| compound | space group | case | method | remark | net magnetic moment [μB/atom] |
|---|---|---|---|---|---|
| WNi2 intermetallic | - | (110)-oriented film, approximately 11 Å thick, {111} in cubic notation, with iron replacing the outermost nickel | PBEsol | - | 0.42 |
| Zr3Fe | Cmcm | (100) surface, 4.9 Å film | HSEsol | - | 0.19 |
| TiWCo5RuAl4 | Pmmm | - | r2SCAN | - | 0.25 |
| tungsten vanadium oxide (WVO4) | Pbcn | (010) surface, 16.6 Å slab | WC | not the ground state | 0.36 |
| Cs2RbCrF6 | Fm-3m | - | LDA+U | - | 0.30 |
| Pt3Ni | Pmmm | (110) surface, 4.4 Å film | PBEsol | - | 0.40 |
| magnesium manganese chloride (Mg2MnCl6) | C2/m | atomically thin sheet, 1 ML | r2SCAN | - | 0.56 |
| BaVF6 | R-3m | - | r2SCAN | - | 0.12 |
| Fe3Pt4Ni2 intermetallic | C2/m | (001) surface, 7.6 Å slab | PBEsol | - | 1.36 |
| Ru2NiCu5 intermetallic | P3m1 | (11-20) surface, 3.9 Å slab | r2SCAN | - | 0.35 |
| strontium palladium manganese germanide (SrPdMnGe2) | I-4m2 | (100) surface, 4.3 Å slab | HSE06 | - | 0.76 |
| ZrMn6AlSn5 | P-6m2 | - | BEEF-vdW | - | 1.08 |
| Fe3Pt2Pd intermetallic | - | (101)-oriented film, ~10 Å slab cut parallel to {301} of the tetragonal parent structure, with Mn occupying the outermost Pt sites | HSE06 | - | 2.14 |
| La3Cu2Sn2 intermetallic | Immm | (100) surface, 4.4 Å slab | r2SCAN+D3(BJ)-ATM | - | 0.12 |
| palladium manganese sulfide (Pd3MnS4) | P42/m | - | PBEsol | - | 0.46 |
| nickel platinum iodide (NiPt2I9) | P321 | - | r2SCAN | - | 0.09 |
| Fe2MoMn intermetallic | Immm | - | GAM | doubtful | 1.50 |
| TiMnIrSn intermetallic | F-43m | (110) surface, 4.4 Å slab | PBEsol+SOC | doubtful | 0.73 |
| strontium manganese antimonide (SrMnSb2) | P4/nmm | - | HSEsol | not the ground state | 1.19 |
| calcium vanadium oxide (Ca2VO4) | - | (010)-oriented film, ~14 Å thick, indexed on the ordered crystal's axes | LDA | - | 0.14 |
| EuPd3 | - | (111) film, about 7 Å thick, with La for the outermost Eu | HSE06 | - | 0.56 |
| RhCoHgAl intermetallic | F-43m | - | SOGGA | - | 0.05 |
| ordered Na0.5Li0.5MnCl3 | R3 | - | SCAN | - | 1.00 |
| NdRu2CP | Cmcm | - | r2SCAN | - | 0.63 |